First-principles data

At the HSE06 level, interstitial H near the interface of amorphous Al2O3 on amorphous InGa3Zn2O8 (0.6 Å into the amorphous InGa3Zn2O8 from interface 1, bonded to 1 O at charge +1, bonded to 1 Ga + 1 Zn at charge -1) (remark: one site in one model; one charge is only metastable; the H stays a proton, with its electrons on the stack's own atoms; not converged with the cell's size; this method missed its lab check; includes rebonding) shows a vertical charge transition level above the VBM of amorphous InGa$_3$Zn$_2$O$_8$ (charge 0 → +1) of 1.81 eV, a lattice relaxation energy following the vertical 0 → +1 transition of 3.53 eV and a configuration-coordinate difference ΔQ between the +1 and 0 charge states of 24.9 amu^½ Å.
According to HSE06, W replacing Hf near the interface of an amorphous HfO$_2$ layer on amorphous InGa$_3$Zn$_2$O$_8$ (at a depth of 0.6 Å in amorphous HfO$_2$ from interface 2, 6-fold coordinated by O) (remark: one site in one model; one charge is only metastable; this method missed its lab check) has a vertical charge transition level above the VBM of amorphous InGa$_3$Zn$_2$O$_8$ (charge 0 → +1) of 2.42 eV, a lattice relaxation energy following the vertical 0 → +1 transition of 1.08 eV and a configuration-coordinate difference ΔQ between the +1 and 0 charge states of 3.1 amu^½ Å.